ωB97X-D3(BJ) gives gaseous Co(SiH3)(CO)3⁻ (doublet, rearranged, anion of: tricarbonyl(silyl)cobalt) a distance between the cobalt and silicon atoms of 2.269 Å and a minimum internuclear distance r_min(Co–C) of 1.766 Å.